Calculated properties

Compound	Symmetry	System	Theory	Remark	Result	experimental value
Mg10InAs	Amm2, No. 38	neutral arsenic-on-magnesium antisite (site 3 of 7), 36-site supercell	PBE	-	density of electronic states g(E) within roughly 0.4 eV on either side of the Fermi level 0.373 states/eV per atom	-
Sb4SeS2Te3	Cm, No. 8	-	LDA	-	density of electronic states g(E) within roughly 0.4 eV on either side of the Fermi level 0.312 states/eV per atom	-
face-centered cubic Pd (111)	-	slab thickness = 6.7 Å	PBE	-	calculated bandgap 0.0 eV	bulk Pd (Fm-3m): band gap 0 eV (a metal, no gap)
AlCu	P4/mmm, No. 123	neutral aluminum vacancy, supercell of 32 atoms, under copper-rich conditions	revPBE	doubtful: it includes the strain energy of another functional's geometry	formation enthalpy 0.1 eV	-
GaAl3N3P	P3m1, No. 156	neutral aluminum-on-gallium antisite, vs. pure elements, 32 atoms/cell	PBE+D3(BJ)	doubtful: it includes the strain energy of another functional's geometry	formation enthalpy -1.7 eV	-
In6Se5S	Cm, No. 8	atomically thin sheet, 1-layer slab	PBE+D3(BJ)	-	cleavage energy 0.3 J/m^2	-
Cu	-	(110)-oriented film, ≈9 Å thick, Cu → Ni substitution at the outermost Cu sites	r2SCAN	doubtful	density of electronic states g(E) within roughly 0.2 eV on either side of the Fermi level 0.847 states/eV per atom	-
WMoO4	Cm, No. 8	atomically thin sheet, thickness of 3 layers	HSE06	-	calculated smallest direct gap 2.290 eV	-